First-principles data

## atomic H adsorbed on Ge(100)-(2×1), with one OH and one H on each dimer, and every OH on the same side of the row, coverage 0.78 per nm², reacted: OH2 (with OH from the surface, unbound)
HSE06-D3//r²SCAN+rVV10 results
remark: not checked against measurements; other products may be lower
reactive adsorption energy from the gas (negative if exothermic): -1.89 eV

## adsorbed SiCl₄ on bare W(110), coverage 0.88 per nm², reacted: split into SiCl (on W) and 3 × Cl (on W), 3 Si-Cl bonds opened
vdW-DF2 results
remark: the same calculation in r2SCAN+rVV10 missed its lab check; other products may be lower
reactive adsorption energy from the gas (negative if exothermic): -3.92 eV

## Cl₂ on Si(100)(2×1) with a single OH and a single H on each dimer, the OH groups aligned on one side of the row, coverage 0.85 per nm², reacted: split into 2 × Cl (on Si), 1 Cl-Cl bond opened
rev-vdW-DF2//r²SCAN+rVV10 results
remark: not checked against measurements; other products may be lower
reactive adsorption energy from the gas (negative if exothermic): -3.50 eV

## HBr on unpassivated RuAl(110), coverage 1.00 per nm², reacted: split into Br (on Al and Ru) and H (on Ru), 1 Br-H bond opened
r²SCAN+rVV10 results
remark: this method missed its lab check; other products may be lower
reactive adsorption energy from the gas (negative if exothermic): -2.71 eV